DFT results

According to rev-vdW-DF2, the reaction Ta(CH3)3Cl2* → Ta(CH3)2Cl2* + CH3* on Si-terminated TaSi2(10-12) precovered with 6.5 CH3 per nm² (1.53 nm² cell) (remark: the surface itself rearranges; the layer rearranges into a higher form than its reference, and a lower one may exist) has a TS Ta···C distance (bond cleavage) of 3.52 Å, an imaginary frequency of the transition state (magnitude, rigid slab) of 2 cm⁻¹, a net adsorbate charge at the transition state from Bader analysis of -1.45 e and a change in forward activation energy on including zero-point energy of 0.09 eV.